Q: What does DFT (r2SCAN) give for rhombohedral Fe$_{3}$GaN [No. 166]?
A: The ΔH$_{f}$ is -0.1 eV atom⁻¹.

When Ba2SiO4 (Pnma) is measured, the formation enthalpy is -2287.8 kJ/mol (298 K).
Task: estimate the DFT (r2SCAN) result for orthorhombic Ba2SiO4 [Pnma].
Answer: ΔH$_{f}$ -3.3 eV atom⁻¹

Q: What does r²SCANh give for monoclinic LiLu$_{5}$Ti$_{2}$O$_{12}$ [No. 14]?
A: The ΔH$_{f}$ is -3.6 eV atom⁻¹.

Task: estimate the DFT (r2SCAN) result for trigonal SrGdAu$_{2}$Ge$_{2}$ [No. 164].
Answer: ΔH$_{f}$ -0.8 eV atom⁻¹

Task: estimate the DFT (r2SCAN) result for tetragonal HfTi$_{2}$NbGe [No. 139].
Answer: ΔH$_{f}$ -0.4 eV atom⁻¹

Task: estimate the DFT (r2SCAN) result for Ti2Ni-type Hf$_{2}$Co.
Answer: ΔH$_{f}$ -0.2 eV atom⁻¹

Task: estimate the DFT (r2SCAN) result for orthorhombic HfSnO$_{3}$ [No. 62].
Answer: ΔH$_{f}$ -2.6 eV atom⁻¹

Task: estimate the r²SCAN+U result for trigonal V$_{2}$OF$_{2}$ [No. 164].
Answer: ΔH$_{f}$ -2.6 eV atom⁻¹

Q: What does r²SCAN+rVV10 give for tetragonal Ba$_{2}$OSe [No. 129]?
A: The ΔH$_{f}$ is -2.6 eV atom⁻¹.

Task: estimate the DFT (r2SCAN) result for monoclinic LiZnMn$_{2}$S$_{4}$ [No. 7].
Answer: ΔH$_{f}$ -1.0 eV atom⁻¹

Task: estimate the DFT-PBE result for Sr2CrSbO6 [Fm-3m].
Answer: ΔH$_{f}$ -2.2 eV atom⁻¹

Task: estimate the r²SCAN+rVV10 result for BaCO3·H2O [P21/m].
Answer: ΔH$_{f}$ -1.9 eV atom⁻¹

Task: estimate the DFT (r2SCAN) result for Lu2HfO5 [Cm].
Answer: ΔH$_{f}$ -3.7 eV atom⁻¹

Task: estimate the DFT-PBE result for tetragonal Rb$_{4}$Pb$_{9}$ [No. 107].
Answer: ΔH$_{f}$ -0.2 eV atom⁻¹

Q: What does r²SCAN+rVV10 give for monoclinic W$_{2}$TeCl$_{5}$ [No. 12]?
A: The ΔH$_{f}$ is -0.8 eV atom⁻¹.

Task: estimate the r²SCAN+rVV10 result for monoclinic KCr$_{3}$As$_{3}$ [No. 11].
Answer: ΔH$_{f}$ -0.3 eV atom⁻¹